Compound, System, Method, Result
second intermediate in the aqueous cleavage of the Si-N bond of SiF₃-N(SiH₃)₂ (a cluster model of silicon nitride) by water, "2 further explicit waters, in pure water, associative path; at this point: adduct", ωB97M-V/SMD//B3LYP-D4, Si-N Wiberg bond order (bond to the leaving group) 0.65; intrinsic atomic orbital charge on the central Si 1.93 e; intrinsic atomic orbital charge on the leaving N -1.33 e
second reaction intermediate for cleavage of the Si–N bond in Si(NH₂)₂(OH)-NHSiH₃ (silicon nitride cluster model) by HF₂⁻ in aqueous solution, "1 further explicit water, etchant at 1 mol/L, associative path; at this point: adduct", ωB97M-V/SMD//B3LYP-D4, Si-N Wiberg bond order (bond to the leaving group) 0.59; intrinsic atomic orbital charge on the central Si 1.77 e; intrinsic atomic orbital charge on the leaving N -1.11 e; Si-F Wiberg bond order (new bond) 0.45
the second intermediate in the aqueous cleavage of the Si-N bond of Si(NH2)(OH)2-NHSiH3 (a cluster model of silicon nitride) by two HF, "3 further explicit waters, etchant at 1 mol/L, its parts already together, associative path; at this point: adduct", ωB97M-V/SMD//B3LYP-D4, Si-N Wiberg bond order (bond to the leaving group) 0.45; intrinsic atomic orbital charge on the central Si 1.89 e; intrinsic atomic orbital charge on the leaving N -0.94 e; Si-F Wiberg bond order (new bond) 0.56
fourth intermediate in the aqueous cleavage of the Si-N bond of Si(OSiH3)(NH2)2-NHSiH3 (a cluster model of silicon oxynitride) by water (helped by NH3), "3 further explicit waters, etchant at 1 mol/L, associative path; at this point: adduct", ωB97M-V/SMD//B3LYP-D4, Si-N Wiberg bond order (bond to the leaving group) 0.43; intrinsic atomic orbital charge on the central Si 1.77 e; intrinsic atomic orbital charge on the leaving N -0.94 e
the third transition state in the aqueous cleavage of the Si-N bond of SiF3-N(CH3)SiH3 (a cluster model of SiCN) by OH⁻, "3 further explicit waters, etchant at 1 mol/L, associative path; at this point: H transfer", ωB97M-V/SMD//B3LYP-D4, Si-N Wiberg bond order (bond to the leaving group) 0.39; intrinsic atomic orbital charge on the central Si 1.97 e; intrinsic atomic orbital charge on the leaving N -0.80 e
third transition state in the aqueous cleavage of the Si-N bond of Si(OPO(OH)2)(OH)2-NHSiH3 (a cluster model of nitride in phosphoric acid) by HF with H3PO4, "3 further explicit waters, etchant at 1 mol/L, its parts already together, associative path; at this point: Si-O breaks", ωB97M-V/SMD//B3LYP-D4, Si-N Wiberg bond order (bond to the leaving group) 0.52; intrinsic atomic orbital charge on the central Si 1.89 e; intrinsic atomic orbital charge on the leaving N -0.94 e
first intermediate in the cleavage of the Si–N bond of the SiBN cluster model SiF₃-NHBH₂ by HF₂⁻ in water, "3 further explicit waters, etchant at 1 mol/L, associative path; at this point: adduct", ωB97M-V/SMD//B3LYP-D4, Si-N Wiberg bond order (bond to the leaving group) 0.69; intrinsic atomic orbital charge on the central Si 2.02 e; intrinsic atomic orbital charge on the leaving N -0.97 e
"first intermediate in the wet etching of silicon nitride by H₂PO₄⁻(aq), modeled as Si-N bond breaking in the Si(NH₂)(OH)₂-NH₂ cluster", "3 further explicit waters, etchant at 1 mol/L, associative path; at this point: adduct", ωB97M-V/SMD//B3LYP-D4, Si-N Wiberg bond order (bond to the leaving group) 0.44; intrinsic atomic orbital charge on the central Si 1.80 e; intrinsic atomic orbital charge on the leaving N -0.76 e